Simulation summary

ordered Sn₀.₇₅Si₀.₂₅ (space group I4̄2d, No. 122) by HSE06 (remark: doubtful: it includes the strain energy of another functional's geometry) -> formation energy 0.27 eV atom⁻¹
intermetallic IrCoZnGa (space group F4̄3m, No. 216) by LDA -> formation energy -0.29 eV atom⁻¹
Ga₈N₂AsP₃Sb₂ (space group C2, No. 5) by LDA (remark: doubtful: it includes the strain energy of another functional's geometry) -> formation energy -0.27 eV atom⁻¹
MgLi₂SnS₄ (magnesium lithium tin sulfide) (space group I4̄2m, No. 121) by MACE-MPA-0 (machine-learned potential) -> formation energy -1.05 eV atom⁻¹
intermetallic Ti₃NbCo₄ (space group R3̄m, No. 166) by BEEF-vdW -> formation energy -0.28 eV atom⁻¹
Mg₂CuAlS₄ (magnesium copper aluminum sulfide) (space group I4̄2m, No. 121) by MACE-MPA-0 (machine-learned potential) -> formation energy -1.11 eV atom⁻¹
PtAuAs₂ (platinum gold arsenide) (space group P3̄m1, No. 164) by rMS-RPBEl -> formation energy -0.15 eV atom⁻¹
intermetallic TaCu₂ (space group I4/mmm, No. 139) by MACE-MPA-0 (machine-learned potential) -> formation energy 0.08 eV atom⁻¹
Cs₂CdSe₂ (cesium cadmium selenide) (space group Ibam, No. 72) by PBEsol -> formation energy -1.02 eV atom⁻¹
HfPd6Al (space group Amm2) by LDA (remark: doubtful: it includes the strain energy of another functional's geometry) -> formation energy -0.80 eV atom⁻¹
Li₂ReSe₃ (lithium rhenium selenide) (space group R3̄c, No. 167) by PBEsol -> formation energy -0.57 eV atom⁻¹
RbV₂S₂O (space group P4/mmm, No. 123) by PBEsol -> formation energy -1.49 eV atom⁻¹